DFT results

Calculations on the (100) tetragonal YAuCuSi2 surface in I-4m2, #119 (slab thickness = 8.1 Å) with HSE (remark: doubtful: it includes the strain energy of another functional's geometry) yield a surface energy per unit area of 1.56 J m-2.

Calculations on the (110) orthorhombic MgCdSSe surface in Pmn21, #31 (slab thickness = 10.8 Å) with SevenNet-l3i5 (machine-learned potential) yield a surface energy per unit area of 0.35 J m-2.

With r²SCAN, we obtain for the (001) orthorhombic InI2 surface in Pnna, #52 (slab thickness = 11.0 Å) a surface energy per unit area of 0.04 J m-2.

Calculations on the (110) tetragonal Mg3Sc4Rh surface in P4/mmm, #123 (slab thickness = 11.5 Å) with GGA-PBEsol yield a surface energy per unit area of 1.18 J m-2.

Calculations on the (11-20) hexagonal TaW3N4 surface in P-6m2, #187 (slab thickness = 7.2 Å) with HSE (remark: doubtful: it includes the strain energy of another functional's geometry) yield a surface energy per unit area of 2.08 J m-2.

Calculations on the (001) orthorhombic CaNiGa2 surface in Cmcm, #63 (slab thickness = 17.2 Å) with DFT-LDA (remark: doubtful: it includes the strain energy of another functional's geometry) yield a surface energy per unit area of 1.37 J m-2.

With r2SCAN+SOC, we obtain for the (110) tetragonal TiNb surface in I4/mmm, #139 (slab thickness = 8.2 Å) a surface energy per unit area of 2.02 J m-2.

Calculations on the (100) tetragonal TiVC surface in I-4m2, #119 (slab thickness = 8.2 Å) with r²SCAN yield a surface energy per unit area of 2.13 J m-2.

Calculations on the (110) surface of CoPd4Al5 in P4/mmm (8.5 Å film) with BLYP (remark: doubtful: it includes the strain energy of another functional's geometry) yield a surface energy per unit area of 0.79 J m-2.

With r²SCAN, we obtain for the (010) orthorhombic Ru2CuAl3 surface in Cmmm, #65 (slab thickness = 18.7 Å) a surface energy per unit area of 2.21 J m-2.

With r2SCAN+D3(BJ)-ATM, we obtain for the (101) tetragonal Mg3Au2In surface in P4/mmm, #123 (slab thickness = 6.3 Å) (remark: doubtful: it includes the strain energy of another functional's geometry) a surface energy per unit area of 1.10 J m-2.

With GGA-PBEsol, we obtain for the (11-20) trigonal Zr3MoAl2N2 surface in P3m1, #156 (slab thickness = 4.8 Å) a surface energy per unit area of 1.97 J m-2.

With HISS, we obtain for the (010) surface of Li2PtO3 in C2/m (4.5 Å film) (remark: doubtful: it includes the strain energy of another functional's geometry) a surface energy per unit area of 4.06 J m-2.

Calculations on the (110) surface of Zr5RhZn4 in P4/mmm (4.7 Å film) with HSE (remark: doubtful: it includes the strain energy of another functional's geometry) yield a surface energy per unit area of 1.82 J m-2.

With PET-MAD-S 1.6 (machine-learned potential), we obtain for the (110) tetragonal V5WRu4 surface in P4/mmm, #123 (slab thickness = 8.5 Å) a surface energy per unit area of 2.65 J m-2.

Calculations on the (111) surface of Rh3Sn in Pm-3m (4.5 Å film) with SCAN+rVV10 yield a surface energy per unit area of 1.71 J m-2.

Calculations on the (100) tetragonal Ba2AgSbO6 surface in I4/m, #87 (slab thickness = 11.2 Å) with MACE-MPA-0 (machine-learned potential) yield a surface energy per unit area of 0.71 J m-2.

With N12, we obtain for the (010) monoclinic Mg3Au2Zn4 surface in C2/m, #12 (slab thickness = 4.3 Å) (remark: doubtful: it includes the strain energy of another functional's geometry) a surface energy per unit area of 0.96 J m-2.

With MACE-MPA-0 (machine-learned potential), we obtain for the (001) tetragonal NbNi2 surface in I4/mmm, #139 (slab thickness = 11.7 Å) a surface energy per unit area of 2.31 J m-2.

Calculations on the (001) tetragonal Sc4In2O surface in I4/mmm, #139 (slab thickness = 15.1 Å) with vdW-DF (remark: doubtful: it includes the strain energy of another functional's geometry) yield a surface energy per unit area of 0.79 J m-2.

With GGA-PBEsol, we obtain for the (10-10) rhombohedral Eu2PBr surface in R-3m, #166 (slab thickness = 6.1 Å) a surface energy per unit area of 0.85 J m-2.

With HSE, we obtain for the (100) tetragonal LaRhGeO surface in P4/nmm, #129 (slab thickness = 6.2 Å) (remark: doubtful: it includes the strain energy of another functional's geometry) a surface energy per unit area of 1.33 J m-2.

With r²SCAN, we obtain for the (111) cubic Ca6Mg2N surface in Fm-3m, #225 (slab thickness = 5.9 Å) a surface energy per unit area of 0.60 J m-2.

Calculations on the (100) surface of Co8Pt3 in C2/m (3.9 Å film) with r2SCAN+rVV10 (remark: doubtful: it includes the strain energy of another functional's geometry) yield a surface energy per unit area of 2.68 J m-2.